| compound | space group | case | method | remark | ΔE_rxn per atom removed (overall reaction) [eV] |
|---|---|---|---|---|---|
| HfF4(100) with a single extra HfF4 formula unit | - | reaction Hf* + 4 F* + 4 HCl(g) → HfCl4(g) + 4 HF(g) at the added Hf atom (originally bonded to 6 F), 1.52 nm² surface cell | r2SCAN+rVV10 | this method missed its lab check on which materials etch | 2.88 |
| (110) surface of MgF2 | - | reaction Mg* + 2 F* + 2 pyridine(g) → Mg vacancy + MgF2(py)2(g) (py = pyridine) at a top Mg atom (originally bonded to 5 F), 1.58 nm² surface cell | HSE06-D3(BJ)//r2SCAN+rVV10 | not checked against measurements | 3.39 |
| bulk AlF3 | R-3c | etch reaction AlF3(s) + 3 HBr(g) → AlBr3(g) + 3 HF(g) | r2SCAN+rVV10 | - | 4.10 |
| bulk crystalline NiCl2 | R-3m | etch reaction NiCl2(s) + 2 NMe3(g) → NiCl2(NMe3)2(g) | ωB97M-V//r2SCAN+rVV10 | only r2SCAN+rVV10 has a lab check's verdict | -0.09 |
| (100) surface of β-ZrF4 with one ZrF4 unit added | - | reaction Zr* + 4 F* + 3 Zn(C2H5)2(g) → ZrF(C2H5)3(g) + 3 ZnF(C2H5)(g) at the added Zr atom (originally bonded to 6 F), 1.54 nm² surface cell | r2SCAN+rVV10 | this method missed its lab check on which materials etch | 5.68 |
| GaF3(01-12) surface at its five-coordinated site | - | reaction Ga* + 3 F* + 3 Si(CH3)3(OCH3)(g) → Ga vacancy + Ga(OCH3)3(g) + 3 SiF(CH3)3(g) at a top Ga atom (originally bonded to 5 F), 2.01 nm² surface cell | ωB97M-V//r2SCAN+rVV10 | r2SCAN+rVV10 missed its lab check on which materials etch | 3.79 |
| bulk crystalline ScF3 | Pm-3m | etch reaction ScF3(s) + 2 HCl(g) → ScFCl2(g) + 2 HF(g) | RPBE//r2SCAN+rVV10 | only r2SCAN+rVV10 has a lab check's verdict | 2.79 |
| bulk TiO2 | P42/mnm | etch reaction TiO2(s) + 4 CF3COOH(g) → Ti(CF3COO)4(g) + 2 H2O(g) | HSE06-D3(BJ)//r2SCAN+rVV10 | only r2SCAN+rVV10 has a lab check's verdict | 1.34 |
| bulk crystalline InF3 | R-3c | etch reaction InF3(s) + 2 PMe3(g) → InF3(PMe3)2(g) | RPBE//r2SCAN+rVV10 | only r2SCAN+rVV10 has a lab check's verdict | 0.01 |
| bulk In2O3 | Ia-3 | etch reaction 1/2 In2O3(s) + 3 Hhfac(g) → In(hfac)3(g) + 1.5 H2O(g) | RPBE//r2SCAN+rVV10 | only r2SCAN+rVV10 has a lab check's verdict | -0.42 |
| fluorinated hexagonal wurtzite (P6_3mc) ZnO(10-10) with 11.9 F/nm² | - | reaction Zn* + 2 F* + 2 H2(g) → Zn vacancy + ZnH2(g) + 2 HF(g) at a top Zn atom (originally bonded to 4 F and 1 O), 1.34 nm² surface cell | ωB97M-V//r2SCAN+rVV10 | r2SCAN+rVV10 missed its lab check on which materials etch; the surface is metastable, as it has a lower form | 3.53 |
| fluorinated m-ZrO2(-111) with 18.0 F/nm² | - | reaction Zr* + 4 F* + 4 Ga(NMe2)3(g) → Zr vacancy + Zr(NMe2)4(g) + 4 GaF(NMe2)2(g) at a top Zr atom (originally bonded to already come out onto the surface, 6.4 Å from its site, and has 6 F), rebuilt surface structure, A_cell = 1.33 nm² | HSE06-D3(BJ)//r2SCAN+rVV10 | r2SCAN+rVV10 missed its lab check on which materials etch; the surface has many rebuilt forms, and lower ones may exist; the surface is metastable, as it has a lower form | 4.36 |
| bulk crystalline Y2O3 | Ia-3 | etch reaction 1/2 Y2O3(s) + 3 HCOOH(g) → Y(HCOO)3(g) + 1.5 H2O(g) | r2SCAN+rVV10 | - | 0.51 |
| bulk crystalline CoCl2 | R-3m | etch reaction CoCl2(s) + CO(g) → CoCl2(CO)(g) | RPBE//r2SCAN+rVV10 | only r2SCAN+rVV10 has a lab check's verdict; another spin state is close in energy | -0.05 |
| LaF3(0001) | - | reaction La* + 3 F* + 3 C2H6(g) → La vacancy + La(C2H5)3(g) + 3 HF(g) at a top La atom (originally bonded to 9 F), 1.33 nm² cell | rev-vdW-DF2//r2SCAN+rVV10 | r2SCAN+rVV10 missed its lab check on which materials etch | 13.58 |
| clean (0001) facet of α-Al2O3 | - | reaction Al* + 3 HCl(g) + pyridine(g) → Al vacancy holding 3 H + AlCl3(py)(g) (py = pyridine) at a top Al atom (originally bonded to 3 O), 1.37 nm² surface cell | rev-vdW-DF2//r2SCAN+rVV10 | not checked against measurements | -2.91 |
| (100) surface of HfF4 | - | reaction Hf* + 4 F* + HCl(g) → Hf vacancy + HfF3Cl(g) + HF(g) at a top Hf atom (originally bonded to 6 F), 1.52 nm² surface cell | HSE06-D3(BJ)//r2SCAN+rVV10 | r2SCAN+rVV10 missed its lab check on which materials etch | 3.35 |
| (110) surface of ZnF2 | - | reaction Zn* + 2 F* + 2 HI(g) → Zn vacancy + ZnI2(g) + 2 HF(g) at a top Zn atom (originally bonded to 5 F), 1.65 nm² surface cell | rev-vdW-DF2//r2SCAN+rVV10 | r2SCAN+rVV10 missed its lab check on which materials etch | 1.39 |
| amorphous HfO2 with 6.7×10¹⁴ F atoms/cm² | - | reaction Hf* + 4 F* + SiH4(g) → Hf vacancy + HfHF3(g) + SiH3F(g) at a top Hf atom (originally bonded to 5 F and 1 O), 1.19 nm² surface cell | r2SCAN+rVV10 | this method missed its lab check on which materials etch; one patch of a glass that a learned potential made; the surface is metastable, as it has a lower form | 5.32 |
| Co(0001) carrying one adatom | - | reaction Co* + 2 HCl(g) + 2 NH3(g) → CoCl2(NH3)2(g) + H2(g) at the added Co atom (originally bonded to 3 Co), 1.31 nm² surface cell | rev-vdW-DF2//r2SCAN+rVV10 | not checked against measurements; another spin state is close in energy | -1.62 |
| bulk crystalline SnF4 | I4/mmm | etch reaction SnF4(s) + 4 HCl(g) → SnCl4(g) + 4 HF(g) | r2SCAN+rVV10 | - | 0.67 |
| (10-14) surface of MgCl2 | - | reaction Mg* + 2 Cl* + CO(g) → Mg vacancy + MgCl2(CO)(g) at a top Mg atom (originally bonded to 5 Cl), 1.56 nm² surface cell | RPBE//r2SCAN+rVV10 | not checked against measurements | 1.67 |
| (001) surface of CuCl2 | - | reaction Cu* + 2 Cl* + Hacac(g) → Cu vacancy + CuCl(acac)(g) + HCl(g) at a top Cu atom (originally bonded to 4 Cl), 1.67 nm² surface cell | RPBE//r2SCAN+rVV10 | r2SCAN+rVV10 missed its lab check on which materials etch; a lower magnetic state may exist; its electronic state is in doubt | 1.13 |
| (10-10) surface of LaCl3 | - | reaction La* + 3 Cl* + 3 CH4(g) → La vacancy + La(CH3)3(g) + 3 HCl(g) at a top La atom (originally bonded to 8 Cl), 1.96 nm² surface cell | r2SCAN+rVV10 | this method missed its lab check on which materials etch | 13.36 |